DFT results

Task: estimate the r²SCAN+U+rVV10 result for monoclinic F15Mn2Ti2 (space group #4).
Answer: mass density 2.89 g/cc

Task: estimate the r2SCAN result for a He(i) center in orthorhombic NaO3W (space group #62) (remark: in a cell of 20 atoms).
Answer: He binding energy (one added atom) -1.16 eV and relaxation volume of one He interstitial 3.1 Å^3

Task: estimate the r²SCAN+rVV10 result for orthorhombic Ca9Na2O4Sn3 (space group #65).
Answer: rigidity modulus 45 GPa and elastic modulus (E) 107 GPa

Q: What does r2SCAN give for the (001) facet of monoclinic S24Sc4Zr9 (space group #12) (remark: may be polar)?
A: The surface energy σ is 0.3 J m-2.

Task: estimate the r2SCAN result for orthorhombic Si3Zn2Zr3 (space group #51).
Answer: magnetization M 0.0 μB per atom

Task: estimate the r²SCAN+rVV10 result for KIn3As2Se2 (space group I-4m2).
Answer: magnetization M 0.0 μB per atom

Task: estimate the r²SCANh result for monoclinic AgO48Ta16Zn7 (space group #8) (remark: the magnetic order is undecided).
Answer: largest atomic magnetic moment 0.52 μB and net magnetization 0.01 T

Task: estimate the r²SCAN+rVV10 result for orthorhombic BeCa2F4O4S (space group #38).
Answer: bulk modulus K 73 GPa

Q: What does r²SCAN+rVV10 give for monoclinic B2C4CsN (space group #15)?
A: The bulk modulus K is 100 GPa.

Q: What does r2SCAN give for triclinic Al7Ga8Mg7MnO32Sc (space group #1)?
A: The V/N is 10 Å^3/atom.

Task: estimate the G₀W₀@r²SCAN result for orthorhombic AgCsTe (space group #51) (start: r²SCAN).
Answer: minimum direct gap from r²SCAN-based G₀W₀ 2.95 eV and r2SCAN-based G0W0 direct–fundamental gap difference 0.00 eV

Task: estimate the r²SCAN+rVV10 result for the (012) facet of monoclinic C2H6ON2 (space group #14).
Answer: surface energy σ 0.2 J m-2